B2GP-PLYP-D3(BJ)//ωB97X-D3(BJ) predicts that the gas-phase dissociative ionization e⁻ + SiHFCl → SiHCl⁺ + F + 2 e⁻ (remark: not checked against measurements) has a thermodynamic threshold (T = 0 K) of 14.16 eV.

B2GP-PLYP-D3(BJ)//ωB97X-D3(BJ) predicts that electron-impact ion-pair formation from gas-phase PCl₂Br giving PCl₂⁺ and Br⁻ (remark: not checked against measurements) has a thermodynamic threshold (T = 0 K) of 7.92 eV.

ωB97M-V//ωB97X-D3(BJ) predicts that the gas-phase dissociative electron attachment e⁻ + pyridine → C5H4N⁻ (SMILES [c]1ccncc1) + H (remark: not checked against measurements) has a thermodynamic threshold (T = 0 K) of 3.30 eV.

ωB97M-V//ωB97X-D3(BJ) gives the gas-phase dissociative electron attachment e⁻ + SiMeBr → SiBr + CH3⁻ (remark: not checked against measurements) a thermodynamic threshold (T = 0 K) of 3.11 eV.

B2GP-PLYP-D3(BJ)//ωB97X-D3(BJ) predicts that the gas-phase dissociative ionization e⁻ + IrCp(C2H4) → IrCp⁺ + C2H4 + 2 e⁻ (remark: not checked against measurements) has a thermodynamic threshold (T = 0 K) of 9.48 eV.

r2SCAN-D4//ωB97X-D3(BJ) gives the LaCl₂(NH₃) + Cl⁺ + 2e⁻ channel in the electron ionization of gas-phase LaCl₃(NH₃) (remark: not checked against measurements) a thermodynamic threshold (T = 0 K) of 18.52 eV.

PBE0-D3(BJ)//ωB97X-D3(BJ) predicts that the SiOBr + Br⁺ + 2e⁻ channel in the electron ionization of gas-phase SiOBr₂ (remark: not checked against measurements) has a thermodynamic threshold (T = 0 K) of 15.26 eV.

ωB97M-V//ωB97X-D3(BJ) predicts that electron-impact ion-pair formation from gas-phase HfCl(NH₂) giving Hf(NH₂)⁺ and Cl⁻ (remark: not checked against measurements; the spin-orbit correction may lower a closed shell slightly too much; spin-contaminated) has a thermodynamic threshold (T = 0 K) of 7.88 eV.